compound & case & theory & remark & fractional coverage based on van der Waals radii & largest gap diameter [Å] & mean top-atom height of the adsorbed molecules above the surface [Å] \\
\hline
Ru(0001) (clean surface) & inhibitor layer of acetone (bound by acetone → C3H5O* + ½ H2), surface cell area 1.57 nm², 0.6 molecules nm⁻² & r2SCAN+rVV10 & - & 0.16 & 9.8 & 4.1 \\
SiOCH model surface of methylated a-SiO2 (2.8 Si-CH3/nm², 1.4 OH/nm²) & full inhibitor layer of chlorotrimethylsilane (bound by SiMe3Cl + H* → SiC3H9* + HCl), surface cell area 1.45 nm², 0.7 molecules nm⁻² & r2SCAN+rVV10 & another form might fill its gaps; one patch of a glass that a learned potential made; the slab may have a lower form; this layer may not form & 0.22 & 10.0 & 3.5 \\